Simulation summary

r2SCAN run on Ge₂B₂O₅ [P1] finished: Ge 4s orbital occupancy per atom = 1.6, occupied Ge 4s band centre relative to the VBM = -4.63 eV, Ge 4p orbital occupancy per atom = 1.2, occupied Ge 4p band centre relative to the VBM = -3.25 eV, B 2p orbital occupancy per atom = 1.1, occupied B 2p band centre relative to the VBM = -6.52 eV
r2SCAN run on Y₂RhGa₈ [P4/mmm] finished: bulk modulus = 86 GPa
r2SCAN run on Y₄AuTeS₂ [P2/m] finished: elastic constant C46 = 21.5 GPa
HSE06 run on Ag(AsF6)F [Pnma] finished: calculated direct band gap = 3.00 eV
r2SCAN run on EuCdSn [P6₃mc] finished: elastic shear modulus = 33.4 GPa, Young's modulus = 80.9 GPa, Poisson's ratio ν = 0.21, D_calc = 7.67 g/cc, bulk modulus B = 44.4 GPa, universal anisotropy = 0.35
r2SCAN run on ordered Ba₀.₅Sr₀.₅ZnSi [P-3m1] finished: Ba-site Vzz = -7.44 ×10²¹ V/m², Ba-site field-gradient asymmetry parameter = 0.00, magnitude of the Ba quadrupole coupling constant = 42.4 MHz, maximum barium nuclear quadrupole resonance (NQR) frequency = 21.2 MHz, Sr-site Vzz = -1.31 ×10²¹ V/m², Sr-site field-gradient asymmetry parameter = 0.00
r2SCAN+rVV10 run on Tl₂USe₂S₂ [Immm] finished: splitting of the top two valence bands = 0.65 eV
r2SCAN run on Ba₃Ag₂Sn₇ [Cmmm] finished: interband ε2 at 3 eV = 12, interband ε2 at 5 eV = 4.7